Computed values

According to DFT-HSE06, a Si vacancy near the interface of SiO2 on 4H-SiC(11-20) (6.8 Å into the 4H-SiC from interface 1, at a site bonded to 4 C) (remark: one site in one model; one charge is only metastable; this method missed its lab check) has a -3/-4 trap level above the valence band edge of 4H-SiC of 3.33 eV, a -3/-4 transition level below the CBM of 4H-SiC of -0.19 eV, a (-3/-4) charge transition level above the VBM of amorphous SiO₂ of 5.71 eV and a trap level (-3/-4) below EC of a-SiO₂ of 1.76 eV. At the DFT-r2SCAN level, substitutional C on the Si site near the Al₂O₃/4H-SiC(0001) interface (3.4 Å into 4H-SiC from interface 1 (Si face, (0001), 4H-SiC/Al₂O₃), site bonded to 4 C) (remark: one site in one model; one charge is only metastable; the same calculation in HSE06 missed its lab check) shows a +1/0 trap level above the valence band edge of 4H-SiC of -0.50 eV, a 0/-1 trap level above the valence band edge of 4H-SiC of 3.03 eV, a 0/-2 trap level above the valence band edge of 4H-SiC of 2.91 eV and a -1/-2 trap level above the valence band edge of 4H-SiC of 2.78 eV.